{"formula": "orthorhombic Ag2 Al1 Au5", "sg": "Pbam, orthorhombic", "case": "(100) face, 8.4 Å film", "xc": "GGA-PBEsol", "surface energy [J/m2]": 1.15}
{"formula": "beta-KSiH3", "sg": "Pnma", "case": "neutral H interstitial, 40-atom cell, from the pure elements", "xc": "r²SCAN+D4", "remark": "doubtful: it includes the strain energy of another functional's geometry", "defect formation energy [eV]": 0.82}
{"formula": "triclinic As1 Ga1 S3 Se1", "sg": "P1, triclinic", "case": "V_As^{0}, 36-atom cell, from the pure elements", "xc": "MACE-MPA-0 (machine-learned potential)", "defect formation energy [eV]": 1.12}
{"formula": "Mo1 Te2", "case": "2D sheet", "xc": "r²SCAN", "electron affinity [eV]": 3.93}
{"formula": "orthorhombic Co1 Ni3 Si7 V1", "sg": "Amm2, orthorhombic", "case": "Sb_Si (site 3 of 5), 1 in 14", "xc": "r²SCAN", "substitution energy [eV]": 1.89}
{"formula": "orthorhombic Ba3 Ga2 Pd2", "sg": "Immm, orthorhombic", "case": "(100) face, 6.5 Å film", "xc": "HSE", "remark": "doubtful: it includes the strain energy of another functional's geometry", "surface energy [J/m2]": 0.56}
{"formula": "tetragonal Cl1 Sb1 Sr4 Te2", "sg": "I4/mmm, tetragonal", "xc": "SevenNet-0 (machine-learned potential)", "elastic constant C44 [GPa]": 9.94, "Poisson's ratio (Hill average)": 0.317, "longitudinal speed of sound in a polycrystal [km/s]": 3.595, "transverse speed of sound in a polycrystal [km/s]": 1.859, "elastic Debye temperature [K]": 186.0}
{"formula": "orthorhombic Au4 Cu3 Ni1", "sg": "Pmmm, orthorhombic", "case": "V_Cu^{0} (next to 8 Au, 2 Cu and 2 Ni), 32-atom cell, from the pure elements", "xc": "GGA-PBEsol", "defect formation energy [eV]": 0.67}